Computed values

We ran DFT-r2SCAN on a (113)-oriented surface of Cr5Si3 [F222, no. 22] and found that its surface formation energy is 1.83 J/m^2. We ran DFT-r2SCAN on a (110)-oriented surface of LiSi2N3 [Cc, no. 9] and found that its surface formation energy is 2.35 J/m^2. We ran DFT-r2SCAN on a (1-10)-oriented surface of K3Mg4Ga4(NO)F24·H2O [P1, no. 1] and found that its surface formation energy is 0.57 J/m^2. We ran r2SCAN+rVV10 on a (001)-oriented surface of Nb3O2Br2F9 [P-1, no. 2] and found that its surface formation energy is 0.10 J/m^2.